First-principles data

| compound | symmetry | system | functional | remark | result |
|---|---|---|---|---|---|
| Ti4Ag3 | I4/mmm | substitutional Hf on the Ti site (Hf(Ti)) (site 1 of 2), site fraction 1/20 | PBEsol | - | density of states within about 0.4 eV of the Fermi level 0.660 states/eV per atom |
| NbRh3In2 | P4/mmm | - | optB88-vdW | - | density of states within about 0.4 eV of the Fermi level 0.558 states/eV per atom |
| ordered Cd0.5Zn0.5S(010) | Pna2_1 | t_film = 11.9 Å | vdW-DF2 | - | calculated band gap 1.8 eV |
| PdNi4In | F-43m | substitutional Pb on the In site (Pb(In)), site fraction 1/4 | r2SCAN+SOC | - | density of states within about 0.4 eV of the Fermi level 1.081 states/eV per atom |
| melilite-type Ba2CuGe2O7(100) | - | t_film = 8.5 Å | PBEsol | - | largest spin moment on one atom 0.496 μB |
| Fe2Pt | - | (001)-oriented film, thickness: approx. 11 Å | HSE06 | - | magnetic moment 2.3 μB per atom |
| Ti4Ru5Sn | P4/mmm | (101) surface, 9.0 Å film | LDA | doubtful: it includes the strain energy of another functional's geometry | surface energy 2.9 J/m² |
| YZrBi(100) | P4/nmm | t_film = 8.6 Å | PBEsol | - | work function 3.7 eV |